Q: What does r²SCAN+rVV10 with HSE06 band edges give for Pt substituting for Mg in ordered Mg0.75Cd0.25Te in #215 (ordered alloy, chemical potentials referenced to the elemental phases) (remark: not checked against measurements)?
A: The formation energy with Fermi level in mid gap is 3.50 eV and the most stable charge with Fermi level in mid gap is 0.00 e.

Q: What does r²SCAN with HSE06 band edges give for I substituting for Se in ordered ZnSe0.25S0.75 in #215 (ordered alloy, chemical potentials referenced to the elemental phases) (remark: not checked against measurements)?
A: The formation energy with Fermi level in mid gap is 1.10 eV and the most stable charge with Fermi level in mid gap is 1 e.